the (001) orthorhombic WMo surface (#74) (13.5 Å film) was studied in DFT (PBEsol) (remark: doubtful), where its density of states N(E) averaged over approximately E_F ± 0.2 eV equals 0.672 states/eV per atom.